Computed values

bare Cu(111), Ge atom (in C3H9GeO3; bonded to 3 O, and to Cu of the surface) of reacted Ge(OMe)4 (split into C3H9GeO3 (on Cu) and CH3O (on Cu)), coverage 1.14 per nm² by r2SCAN on r2SCAN+rVV10 geometries (remark: other products may be lower) -> net Bader charge of the germanium atom in the ground state 1.54 e, Bader charge of Ge with the core hole (hole charge included) 1.68 e, number of electrons gained by the adsorbate on core-hole formation from Bader analysis, which overestimates the charge transfer 0.74
W(110) surface reaction Si(CH3)3(N(CH3)2) → Si(CH3)3 + N(CH3)2 (all species adsorbed) by RPBE//rev-vdW-DF2 (remark: not checked against measurements) -> reaction energy at infinite separation of the adsorbed species -0.98 eV
an isolated pair of neutral O and Ir atoms, lowest electronic state found, relative to the separate atoms by scalar-relativistic Hartree-Fock (remark: not checked against measurements; lacks spin-orbit coupling, which matters here) -> pair potential V(r) at r = 1.4 Å 3.084 eV, pair potential V(r) at r = 1.5 Å 0.694 eV
the reaction MoOCl4* → MoOCl3* + Cl* on Mo(110) precovered with 10.7 O per nm², 1.12 nm² cell by harmonic transition-state theory on r2SCAN+rVV10//rev-vdW-DF2 (remark: the same calculation in rev-vdW-DF2 missed its lab check on clean surfaces' barriers; the layer has a lower arrangement that the search missed; the barrier may be far too high, as the path may not begin at the reactant's lowest pose; the layer rearranges into a higher form than its reference, and a lower one may exist; a lower path, on which other bonds change too, may exist; may be too fast, as any rise to the separated fragments isn't counted) -> common logarithm of the reaction probability per surface collision from the gas phase at 300 °C, layer blocking not included 0.0
tetragonal barium palladium phosphide (BaPd2P4) (#139), crystal structure from r2SCAN by DFT-HSE06 -> product of bulk resistivity and electron mean free path for current along a, with constant mean free path 36.7 ×10⁻¹⁶ Ω m², ρ₀λ product along c (constant mean free path approximation) 52.0 ×10⁻¹⁶ Ω m², ρ·λ (constant-MFP model, with ρ taken as 3/Tr σ) 40.7 ×10⁻¹⁶ Ω m²
the gas-phase dissociation IF → I + F by CCSD(T)//ωB97X-D3(BJ) (remark: not checked against measurements) -> bond dissociation energy (BDE) at 0 K 2.71 eV
Hg in place of Al at a Σ5 symmetric tilt grain boundary in FCC Al (boundary plane (210), tilt axis [001]), 0.18 nm² of boundary per Hg atom, tensile test along the boundary normal at T = 0 K, in-plane lattice constants held fixed, 32-site bicrystal, shortest in-plane dimension 4.0 Å, boundary separation 15 Å by RPBE (remark: not checked against measurements; usually a few % past an instability) -> highest normal stress reached in ideal tensile deformation 5.2 GPa
gas-phase dissociative electron attachment e⁻ + Ir(OMe) → Ir + OCH3⁻ by PBE0-D3(BJ)//ωB97X-D3(BJ) (remark: not checked against measurements) -> thermodynamic threshold (T = 0 K) 1.29 eV
Ta (Im-3m), randomly placed P atoms on Ta sites, 3.0 per 100 lattice sites by DFT-PBEsol -> smallest nearest-neighbour separation between phosphorus atoms 3.43 angstrom, d_min(P–Ta) 2.48 angstrom, smallest nearest-neighbour separation between tantalum atoms 2.68 angstrom
Si-N bond breaking by OH⁻(aq) in SiCN modeled as a Si(CH3)3-NHSiH3 cluster, 3 additional explicit H₂O, etchant at 1 mol L⁻¹, associative reaction path by ωB97M-V/SMD//B3LYP-D4 (remark: this method missed its lab check; the change with temperature is unreliable; ωB97M-V's Si-N barriers are far below those from measured etch rates) -> ΔG‡ at 80 °C (maximum rise in G from the reactants or any prior minimum) 104.0 kJ/mol, base-10 logarithm of the per-bond Eyring rate in s⁻¹ at 80 °C and an etchant concentration of 1 mol L⁻¹ -2.5
InGaZnO4 (amorphous), Zn atom (bonded to 3 O; to 4 O without the defect; 2.71 Å from the defect) at interstitial H (charge -1; as a hydroxyl; nearest metals Ga at 2.5 Å, Ga at 2.7 Å, In at 2.7 Å, Zn at 2.7 Å and Ga at 2.8 Å) by DFT-r2SCAN (remark: such values missed their lab check; a learned potential made the glass; it may ionize in a larger cell; metals trap two of the electrons, and in HSE06 such forms are almost never as stable as charge +1; includes a lasting rearrangement of the glass) -> ⁶⁷Zn quadrupolar coupling constant C_Q 51.8 MHz, η (EFG) 0.23
H interstitial near the interfaces of HfO2 on SiO2 on Si(110), 5.2 Å into the amorphous HfO2 from interface 3, the second interface of SiO2 with HfO2, bonded to 1 O at charge +1, bonded to 2 Hf at charge -1, Fermi level at the VBM of Si, against H2 molecules by DFT-HSE06 (remark: one site in one model; not checked against measurements) -> ΔE_f, charge state +1 -0.40 eV